DFT results

tetragonal Co2ZrSi2 [I4/mmm] / DFT (PBE) / density of states within about 0.4 eV of the Fermi level 0.573 states/eV per atom
tetragonal PbPd2As2 [P4/nmm], neutral Pb-on-Pd antisite defect (5-fold site), relative to the pure elements, supercell of 30 atoms / DFT (PBE) / defect formation energy 1.51 eV
monoclinic NaSb(001) surface [P2_1/c], 16.4 Å slab / DFT (PBEsol) / electron affinity 2.74 eV
orthorhombic Cd5ZnP2As2 [Cmmm] / DFT (PBEsol) / energy of formation 0.04 eV/atom